DFT results

## C1 Ge7 Si4 [Cm, No. 8], neutral silicon-site vacancy (site 3 of 4), calculated in a cell of 36 atoms
HSE06 results
density of states within about 0.4 eV of the Fermi level: 0.110 states/eV per atom

## Ga2 La1 Zn5 [Immm, No. 71], tin-for-gallium substitution, site fraction 1/8
PBEsol results
density of states within about 0.4 eV of the Fermi level: 0.268 states/eV per atom

## In2 Pt3 [P63/mmc, No. 194], silver-for-platinum substitution, site fraction 1/24
HSE06 results
substitution energy: 1.02 eV

## zinc metasilicate [Ibam, No. 72], beryllium-for-silicon substitution, site fraction 1/8
DD-RSH-CAM results
remark: doubtful
calculated widest gap near the Fermi level: 3.083 eV

## thortveitite (scandium disilicate) [C2/m, No. 12], niobium-for-silicon substitution, site fraction 1/8
optB88-vdW results
remark: doubtful: it includes the strain energy of another functional's geometry
substitution energy: 2.33 eV

## Cu9 Mg2 Y1 [C2/m, No. 12], neutral copper-on-magnesium antisite, vs. pure elements, 36 atoms/cell
PET-MAD-S 1.6 (machine-learned potential) results
defect formation energy: 0.88 eV

## Y3Cu2Zn4 [C2/m], (001) surface, 7.6 Å film
r2SCAN+SOC results
density of states within about 0.2 eV of the Fermi level: 0.916 states/eV per atom

## Nb5 Ta2 [R-3m, No. 166]
vdW-DF3-opt2 results
volume: 17.8 Å³/atom

## Cu3 Fe1 Zr4 [P4/mmm, No. 123], neutral copper-site vacancy (site 1 of 2), vs. pure elements, 32 atoms/cell
TM results
remark: doubtful: it includes the strain energy of another functional's geometry
defect formation energy: 1.39 eV

## Ag1 Ba2 F1 O2 [R-3m, No. 166]
SevenNet-0+D3(BJ) (machine-learned potential) results
elastic constant C44: 8.61 GPa
Poisson's ratio (Hill average): 0.407
longitudinal speed of sound in a polycrystal: 3.338 km/s
transverse speed of sound in a polycrystal: 1.324 km/s
elastic Debye temperature: 156.2 K

## Co1 La1 Sr1 (001) [Cmcm, No. 63], t_film = 9.8 Å
HSE06 results
density of states within about 0.2 eV of the Fermi level: 0.568 states/eV per atom

## As1 N1 Ti2 [P63/mmc, No. 194], lead-for-titanium substitution, site fraction 1/16
PET-OMAD-S (machine-learned potential) results
substitution energy: 6.50 eV